DFT results

Task: estimate the PBEsol on r2SCAN+rVV10 geometries result for a substrate-free TiO2 film (tetragonal rutile, P42/mnm) with (110) orientation and 6 layers of cations ((2×1) slab cell, clean, 1 Ca-for-Ti substitution and 1 V_O per 38 Å² surface unit cell, dopants in the surface cation plane) (remark: the same calculation in r2SCAN+rVV10 missed its lab check).
Answer: Ca segregation energy from the middle of the slab, negative values favourable -1.248 eV per Ca

Q: What does r2SCAN+rVV10 give for a free-standing (101) film of 6 cation layers cut from tetragonal (P42/nmc) ZrO2 (indexed on a 3.6 × 3.6 × 5.2 Å cell, bare, doped with 1 Ca for Zr and 1 O vacancy per 45 Å² cell, dopants in the second cation layer) (remark: this method missed its lab check; the doped film is only metastable with the dopants in the middle; includes a rearrangement of a face with the dopants in the middle)?
A: The Ca segregation energy from the middle of the slab, negative values favourable is -0.836 eV per Ca.